Computed values

| formula | space group | system | measured | functional | result |
|---|---|---|---|---|---|
| Ir2B3C | Pmn2_1 | - | - | PET-OMat-S (machine-learned potential) | min. optical phonon freq. at Γ (imag. as negative) 36.60 cm⁻¹ |
| B1 hafnium carbide | - | -1% biaxial strain parallel to (001) | - | DFT-PBEsol | min. optical phonon freq. at Γ (imag. as negative) 434.6 cm⁻¹ |
| NaCl-type lithium bromide | - | +3.6% shear, axes [001] and [110] | unstrained LiBr (Fm-3m): electronic permittivity = 3.2 (table mostly at 300 K); unstrained LiBr (cubic, Fm-3m): refractive index = 1.784 (at 589 nm) | DFT-r2SCAN | min. optical phonon freq. at Γ (imag. as negative) 156.9 cm⁻¹; mean high-frequency relative permittivity 3.217; n_∞ (orientational average) 1.794 |
| PbSrTi2O6 | Amm2 | - | - | MACE-MPA-0 (machine-learned potential) | min. optical phonon freq. at Γ (imag. as negative) 68.10 cm⁻¹ |
| ZrCo2H4 | I4_1/a | - | - | MACE-MPA-0 (machine-learned potential) | min. optical phonon freq. at Γ (imag. as negative) 90.32 cm⁻¹ |
| NiZnSn2 | P-3m1 | - | - | DFT-r2SCAN | min. optical phonon freq. at Γ (imag. as negative) 116.8 cm⁻¹ |
| OsGe | P2_13 | lattice fixed to that of OsSi | - | DFT-PBEsol | min. optical phonon freq. at Γ (imag. as negative) 103.2 cm⁻¹ |
| ZrSSe | - | free-standing 2D crystal | - | DFT-PBEsol | min. optical phonon freq. at Γ (imag. as negative) 112.4 cm⁻¹ |